formula; symmetry; system; theory; remark; result
NbBiSb2O10; #6; -; DFT-PBEsol; -; cell volume per atom 14.2 Å^3/atom
In4Te2SeS; P3m1; -3% biaxial strain in the (0001) plane; PBE+D3(BJ); -; minimum optical phonon frequency ω_min at the Γ point (imaginary modes negative) 17.18 cm⁻¹
AlGaNAs; #156; -; vdW-DF-cx; -; formation energy -0.35 eV atom⁻¹
InS (indium monosulfide); -; two-dimensional structure; MACE-MPA-0 (machine-learned potential); without LO-TO splitting; highest optical phonon frequency at Γ 283 cm⁻¹